DFT results

- orthorhombic ScHfSi2 [Amm2, no. 38]: DFT (r2SCAN) elastic stiffness constant C11 249 GPa, elastic stiffness constant C12 103 GPa, elastic stiffness constant C13 46.6 GPa, elastic stiffness constant C22 211 GPa, elastic stiffness constant C23 63.4 GPa, elastic stiffness constant C33 306 GPa
- RhSnF6 [P-1]: DFT (r2SCAN) elastic stiffness constant C45 -1.5 GPa, elastic stiffness constant C46 7.7 GPa, elastic stiffness constant C56 19.4 GPa
- NiTe2O5 [Pnma]: r²SCAN+U elastic stiffness constant C44 37.9 GPa, elastic stiffness constant C55 26.3 GPa, elastic stiffness constant C66 36.0 GPa
- tetragonal CaTi2Ir2 [I4/mmm, no. 139]: DFT (r2SCAN) elastic stiffness constant C11 160 GPa, elastic stiffness constant C12 132 GPa, elastic stiffness constant C13 109 GPa, elastic stiffness constant C33 215 GPa, elastic stiffness constant C44 36.4 GPa, elastic stiffness constant C66 53.4 GPa
- triclinic Ca6Mg5Al2Si11O36 [P1, no. 1]: DFT (r2SCAN) elastic stiffness constant C24 -16.9 GPa, elastic stiffness constant C25 -8.1 GPa, elastic stiffness constant C26 7.2 GPa, elastic stiffness constant C34 -14.0 GPa, elastic stiffness constant C35 -15.3 GPa, elastic stiffness constant C36 -1.5 GPa
- monoclinic PtCuZn4 [C2/m, no. 12]: DFT (r2SCAN) elastic stiffness constant C44 71.2 GPa, elastic stiffness constant C55 37.0 GPa, elastic stiffness constant C66 72.5 GPa, elastic stiffness constant C15 6.6 GPa, elastic stiffness constant C25 0.0 GPa, elastic stiffness constant C35 -7.3 GPa
- hexagonal Y6TiBi2 [P-62m, no. 189]: r²SCAN+rVV10 elastic stiffness constant C11 101 GPa, elastic stiffness constant C12 37.4 GPa, elastic stiffness constant C13 39.2 GPa, elastic stiffness constant C33 72.9 GPa, elastic stiffness constant C44 43.0 GPa
- monoclinic LaCoAsO6 [C2, no. 5]: r²SCAN+U elastic stiffness constant C44 57.6 GPa, elastic stiffness constant C55 61.4 GPa, elastic stiffness constant C66 79.8 GPa, elastic stiffness constant C15 31.2 GPa, elastic stiffness constant C25 -31.7 GPa, elastic stiffness constant C35 2.4 GPa
- orthorhombic Y3Cu4Sn2Si2 [Immm, no. 71]: DFT (r2SCAN) elastic stiffness constant C44 56.8 GPa, elastic stiffness constant C55 71.8 GPa, elastic stiffness constant C66 79.4 GPa
- triclinic C28H26Mn2N4O10 [P-1, no. 2]: r²SCAN+rVV10 elastic stiffness constant C44 13.8 GPa, elastic stiffness constant C55 6.7 GPa, elastic stiffness constant C66 11.2 GPa, elastic stiffness constant C14 -6.9 GPa, elastic stiffness constant C15 7.0 GPa, elastic stiffness constant C16 -6.7 GPa
- monoclinic C9H14Br2N4 [P2_1/m, no. 11]: r²SCAN+rVV10 elastic stiffness constant C44 7.9 GPa, elastic stiffness constant C55 6.6 GPa, elastic stiffness constant C66 9.9 GPa, elastic stiffness constant C15 -1.0 GPa, elastic stiffness constant C25 0.7 GPa, elastic stiffness constant C35 -0.9 GPa
- triclinic Sr13Ir2 [P-1, no. 2]: DFT (r2SCAN) elastic stiffness constant C44 11.3 GPa, elastic stiffness constant C55 8.8 GPa, elastic stiffness constant C66 8.4 GPa, elastic stiffness constant C14 0.4 GPa, elastic stiffness constant C15 -2.3 GPa, elastic stiffness constant C16 3.0 GPa